Computed values

Calculations on ZrTaRu in Cmcm, no. 63 with r²SCAN yield an average interband dielectric loss factor ε″ over the 800–2500 nm band of 32.
With r2SCAN + spin-orbit coupling, we obtain for KTlZnF₄ in I4mm, no. 107 a SOC-corrected r2SCAN band gap of 4.19 eV.
Calculations on BaSi(PO4)2 in C2/m with r²SCAN yield a splitting of the top two valence bands of 0.22 eV.
Calculations on the 193Ir Mössbauer effect in Ti₆Mn₅Ir in Immm, no. 71 with r²SCAN yield an Ir isomer shift relative to Ir metal of 2.03 mm/s.
Calculations on Rh5GaAl2 in Pbam with r²SCAN yield a Rh 4d electron count per atom (filled states) of 8.3, a centre of gravity of the occupied Rh 4d states with respect to the Fermi energy of -2.65 eV, a Ga 4s electron count per atom (filled states) of 1.0, a centre of gravity of the occupied Ga 4s states with respect to the Fermi energy of -7.46 eV, a Ga 4p electron count per atom (filled states) of 2.1 and a centre of gravity of the occupied Ga 4p states with respect to the Fermi energy of -3.92 eV.
With r²SCAN, we obtain for LaTa₂Ir₂ in I4/mmm, no. 139 a stiffness coefficient c11 of 266 GPa, a stiffness coefficient c12 of 130 GPa, a stiffness coefficient c13 of 116 GPa, a stiffness coefficient c33 of 200 GPa, a stiffness coefficient c44 of 52.5 GPa and a stiffness coefficient c66 of 71.7 GPa.
With r²SCAN, we obtain for Ti₅Rh₄In in P4/mmm, no. 123 a resistivity–mean free path product along the worst axis of 43.4 ×10⁻¹⁶ Ω m².
With r²SCAN, we obtain for TaMoFe₄ in F4̄3m, no. 216 a wavelength at the reflectance minimum of 740 nm and a dip reflectivity R_dip of 57 %.
Calculations on Cs₂MnSnS₄ in Fddd, no. 70 with r2SCAN+rVV10 yield an unsigned quadrupole coupling constant (QCC) of S of 20.9 MHz and a S NQR frequency ν_NQR (highest line) of 10.7 MHz.
Calculations on Pu₂Br₄Cl in R3̄m, no. 166 with r2SCAN+rVV10 yield a magnitude of the Pu spin magnetic moment with spin-orbit coupling of 4.94 Bohr magnetons and a total spin magnetic moment with spin-orbit coupling of 10.73 μB per formula unit.
With r²SCAN, we obtain for Cs₄Rb₂Zn₂O₅ in C2/m, no. 12 an O 2p electron count per atom (filled states) of 5.4 and an occupied O 2p band center relative to the valence band maximum of -1.18 eV.
Calculations on Zr₃NiPd₃As₄ in Pm, no. 6 with r²SCAN yield a density of states at the Fermi level of 0.14 per eV per atom.
With r²SCAN, we obtain for KPt₂S₃ in R3̄m, no. 166 a bulk modulus of 37 GPa.
Calculations on AgRu(SO₄)₂ in C2/m, no. 12 with r²SCAN yield a site-averaged Ru spin moment (incl. induced contributions) of 1 Bohr magnetons.
Calculations on Nb₄Pt in C2/m, no. 12 with r²SCAN yield a calculated band gap of 0.00 eV.
Calculations on La₂Rh₂Cu in Immm, no. 71 with r²SCAN yield an average interband dielectric loss factor ε″ over the 800–2500 nm band of 28.